Simulation summary

ZnAu2Hf (space group P4/mmm, #123) | r²SCAN | imaginary dielectric function ε2 (interband only) at 0.5 eV: 29 | imaginary dielectric function ε2 (interband only) at 0.75 eV: 38 | imaginary dielectric function ε2 (interband only) at 1 eV: 36 | imaginary dielectric function ε2 (interband only) at 1.25 eV: 29 | imaginary dielectric function ε2 (interband only) at 1.5 eV: 20 | imaginary dielectric function ε2 (interband only) at 2 eV: 8.0
Y6Ge2As3Se (space group C2/m) | r²SCAN | imaginary dielectric function ε2 (interband only) at 3 eV: 8.5 | imaginary dielectric function ε2 (interband only) at 5 eV: 8.6
FeMn2V (space group F-43m, #216) | r²SCAN | imaginary dielectric function ε2 (interband only) at 3 eV: 16 | imaginary dielectric function ε2 (interband only) at 5 eV: 7.4
Nb4GeC2Sb (space group P-6m2, #187) | r²SCAN | imaginary dielectric function ε2 (interband only) at 0.5 eV: 40 | imaginary dielectric function ε2 (interband only) at 0.75 eV: 34 | imaginary dielectric function ε2 (interband only) at 1 eV: 30 | imaginary dielectric function ε2 (interband only) at 1.25 eV: 36 | imaginary dielectric function ε2 (interband only) at 1.5 eV: 32 | imaginary dielectric function ε2 (interband only) at 2 eV: 21
GaZr5Sb3 (space group P6_3/mcm, #193) | r²SCAN | imaginary dielectric function ε2 (interband only) at 3 eV: 14 | imaginary dielectric function ε2 (interband only) at 5 eV: 12
Ga2RhSr2 (space group C2/m, #12) | r²SCAN | imaginary dielectric function ε2 (interband only) at 0.5 eV: 62 | imaginary dielectric function ε2 (interband only) at 0.75 eV: 41 | imaginary dielectric function ε2 (interband only) at 1 eV: 29 | imaginary dielectric function ε2 (interband only) at 1.25 eV: 21 | imaginary dielectric function ε2 (interband only) at 1.5 eV: 20 | imaginary dielectric function ε2 (interband only) at 2 eV: 13
SrBa2B18 (space group P4/mmm, #123) | r²SCAN | imaginary dielectric function ε2 (interband only) at 0.5 eV: 0.00 | imaginary dielectric function ε2 (interband only) at 0.75 eV: 0.01 | imaginary dielectric function ε2 (interband only) at 1 eV: 0.03 | imaginary dielectric function ε2 (interband only) at 1.25 eV: 0.05 | imaginary dielectric function ε2 (interband only) at 1.5 eV: 0.09 | imaginary dielectric function ε2 (interband only) at 2 eV: 1.9
ruthenium oxide (space group Pbcn, #60) | r²SCAN | imaginary dielectric function ε2 (interband only) at 0.5 eV: 44 | imaginary dielectric function ε2 (interband only) at 0.75 eV: 36 | imaginary dielectric function ε2 (interband only) at 1 eV: 26 | imaginary dielectric function ε2 (interband only) at 1.25 eV: 26 | imaginary dielectric function ε2 (interband only) at 1.5 eV: 24 | imaginary dielectric function ε2 (interband only) at 2 eV: 7.0
Cu2NiMg (space group I4/mmm, #139) | r²SCAN | imaginary dielectric function ε2 (interband only) at 3 eV: 8.5 | imaginary dielectric function ε2 (interband only) at 5 eV: 6.3
NbSnTe2 (space group P-6m2, #187) | r²SCAN+rVV10 | imaginary dielectric function ε2 (interband only) at 0.5 eV: 32 | imaginary dielectric function ε2 (interband only) at 0.75 eV: 23 | imaginary dielectric function ε2 (interband only) at 1 eV: 10 | imaginary dielectric function ε2 (interband only) at 1.25 eV: 10 | imaginary dielectric function ε2 (interband only) at 1.5 eV: 11 | imaginary dielectric function ε2 (interband only) at 2 eV: 15
Ir3Co (space group Pm-3m, #221) | r²SCAN | imaginary dielectric function ε2 (interband only) at 0.5 eV: 184 | imaginary dielectric function ε2 (interband only) at 0.75 eV: 143 | imaginary dielectric function ε2 (interband only) at 1 eV: 103 | imaginary dielectric function ε2 (interband only) at 1.25 eV: 74 | imaginary dielectric function ε2 (interband only) at 1.5 eV: 57 | imaginary dielectric function ε2 (interband only) at 2 eV: 36
Ca2NiCu3 (space group P63/mmc) | r²SCAN | imaginary dielectric function ε2 (interband only) at 0.5 eV: 97 | imaginary dielectric function ε2 (interband only) at 0.75 eV: 48 | imaginary dielectric function ε2 (interband only) at 1 eV: 28 | imaginary dielectric function ε2 (interband only) at 1.25 eV: 28 | imaginary dielectric function ε2 (interband only) at 1.5 eV: 20 | imaginary dielectric function ε2 (interband only) at 2 eV: 13
TaNi2Rh (space group Amm2) | r²SCAN | imaginary dielectric function ε2 (interband only) at 0.5 eV: 39 | imaginary dielectric function ε2 (interband only) at 0.75 eV: 38 | imaginary dielectric function ε2 (interband only) at 1 eV: 36 | imaginary dielectric function ε2 (interband only) at 1.25 eV: 41 | imaginary dielectric function ε2 (interband only) at 1.5 eV: 40 | imaginary dielectric function ε2 (interband only) at 2 eV: 36
SrCaInAl (space group F-43m) | r²SCAN | imaginary dielectric function ε2 (interband only) at 3 eV: 6.6 | imaginary dielectric function ε2 (interband only) at 5 eV: 5.2
Y5Hf3N8 (space group R-3m) | r²SCAN | imaginary dielectric function ε2 (interband only) at 0.5 eV: 9.3 | imaginary dielectric function ε2 (interband only) at 0.75 eV: 2.5 | imaginary dielectric function ε2 (interband only) at 1 eV: 1.3 | imaginary dielectric function ε2 (interband only) at 1.25 eV: 0.79 | imaginary dielectric function ε2 (interband only) at 1.5 eV: 0.54 | imaginary dielectric function ε2 (interband only) at 2 eV: 0.28
Cr2Ni9Sn (space group P4/mmm) | r²SCAN | imaginary dielectric function ε2 (interband only) at 3 eV: 15 | imaginary dielectric function ε2 (interband only) at 5 eV: 5.7
Pt2Mg4Sr (space group P4_2/mnm, #136) | r²SCAN | imaginary dielectric function ε2 (interband only) at 3 eV: 7.1 | imaginary dielectric function ε2 (interband only) at 5 eV: 3.0
CaMgPd (space group P-62m) | r²SCAN | imaginary dielectric function ε2 (interband only) at 0.5 eV: 83 | imaginary dielectric function ε2 (interband only) at 0.75 eV: 50 | imaginary dielectric function ε2 (interband only) at 1 eV: 49 | imaginary dielectric function ε2 (interband only) at 1.25 eV: 36 | imaginary dielectric function ε2 (interband only) at 1.5 eV: 17 | imaginary dielectric function ε2 (interband only) at 2 eV: 7.3
AgNa6Br8 (space group Fm-3m, #225) | r²SCAN+rVV10 | imaginary dielectric function ε2 (interband only) at 3 eV: 0.32 | imaginary dielectric function ε2 (interband only) at 5 eV: 0.32
InCuCa (space group Pnma, #62) | r²SCAN | imaginary dielectric function ε2 (interband only) at 3 eV: 8.0 | imaginary dielectric function ε2 (interband only) at 5 eV: 4.3
Ga3Zn2Ag6 (space group R-3m, #166) | r²SCAN | imaginary dielectric function ε2 (interband only) at 0.5 eV: 119 | imaginary dielectric function ε2 (interband only) at 0.75 eV: 77 | imaginary dielectric function ε2 (interband only) at 1 eV: 51 | imaginary dielectric function ε2 (interband only) at 1.25 eV: 33 | imaginary dielectric function ε2 (interband only) at 1.5 eV: 17 | imaginary dielectric function ε2 (interband only) at 2 eV: 11
Rh6LaSi4 (space group P-6m2, #187) | r²SCAN | imaginary dielectric function ε2 (interband only) at 0.5 eV: 19 | imaginary dielectric function ε2 (interband only) at 0.75 eV: 31 | imaginary dielectric function ε2 (interband only) at 1 eV: 31 | imaginary dielectric function ε2 (interband only) at 1.25 eV: 26 | imaginary dielectric function ε2 (interband only) at 1.5 eV: 22 | imaginary dielectric function ε2 (interband only) at 2 eV: 25
SrLaTi2O6 (space group I-42m) | r²SCAN+U | imaginary dielectric function ε2 (interband only) at 3 eV: 0.14 | imaginary dielectric function ε2 (interband only) at 5 eV: 4.9
Ti2Se3S (space group Pm, #6) | r²SCAN+rVV10 | imaginary dielectric function ε2 (interband only) at 3 eV: 6.5 | imaginary dielectric function ε2 (interband only) at 5 eV: 8.4